Calculations on the 2nd TS of W-O scission in WO<sub>3</sub> wet etching (etchant H<sub>3</sub>PO<sub>4</sub>, water solvent, cluster model WO<sub>2</sub>(OH)-OWO<sub>2</sub>OH) (1 further explicit water, etchant at 1 mol/L, a path on which the metal first binds the new group; at this point: W-O forms) with ωB97M-V/SMD//B3LYP-D4 yield a Wiberg bond order between the central W and the leaving O of 0.81, a q<sub>IAO</sub>(central W) of 2.07 e, an IAO charge on the leaving O of -0.78 e and a Wiberg index of the developing W···O bond of 0.11.